First-principles data

[PET-MAD-S 1.6 (machine-learned potential)] ZrSiC2 (P3m1) (remark: without LO-TO splitting): ω_max(Γ) = 887 cm^-1
[PBE+U] K3MnTi7O17 (Cm): maximum atom-resolved spin moment = 3.830 μ_B
[r2SCAN+rVV10] Ga3B3N5As (P3m1), -0.75% biaxial strain in the (0001) plane: lattice parameter a = 2.786 Å, c lattice constant = 17.69 Å, ρ = 5.398 g/cm3, average nearest-neighbor distance = 1.717 Å, smallest first-neighbour distance of nitrogen = 1.506 Å, maximum distance from N to its first-shell neighbors = 1.696 Å
[AM05] TiTaVSi6 (P2), -1% biaxial strain in the (001) plane: DOS near E_F (about ±0.2 eV) = 0.281 states/eV per atom, strain energy = 4.160 meV atom⁻¹, mean in-plane stress σ_∥ (positive = tensile) = -4.939 GPa